{"formula": "hexagonal HfC (hafnium carbide)", "sg": "P63mc, #186", "case": "(0001) in-plane biaxial strain of -1%", "xc": "PBE", "remark": "doubtful", "static dielectric constant": 20}
{"formula": "Cd6SeTe5", "sg": "Cmmm", "xc": "PET-MAD-S 1.6 (machine-learned potential)", "lowest zone-center optical phonon frequency (negative if imaginary) [cm^-1]": -37.32}